{"compound": "Cs₂FeO(AsO₄)", "space_group": "C2/m", "method": "r²SCAN+U", "site magnetic moment (max.) [μB]": 3.74, "saturation magnetisation μ_0M_s [T]": 0.00, "magnetic energy difference ΔE = E_other − EFM (lowest-energy other order) [meV per magnetic atom]": -63}
{"compound": "Sr₂BiFeO₆", "space_group": "C2/m", "method": "r2SCAN", "net magnetic moment μ [μB/atom]": 0.00}
{"compound": "BaGdFe₂O₅", "space_group": "Pmma", "method": "r²SCAN+U", "formation energy per atom [eV atom⁻¹]": -2.58}
{"compound": "RbSbTe₂", "space_group": "P6₃/mmc", "method": "HSE06", "theoretical energy band gap [eV]": 1.12}
{"compound": "Sc4(SO3)(SO4)5", "space_group": "P1", "method": "r2SCAN", "average volume per atom [Å³/atom]": 15.1}
{"compound": "NaLi7F8", "space_group": "Fm-3m", "method": "HSE06", "theoretical energy band gap [eV]": 10.80}
{"compound": "Bi₂O₂S", "space_group": "P-3m1", "method": "r²SCAN+rVV10", "theoretical Eg (direct) [eV]": 2.31}
{"compound": "Pt2Te3", "space_group": "R-3m", "method": "r2SCAN", "transport spin polarization (negative if minority spins dominate) [%]": 0.0}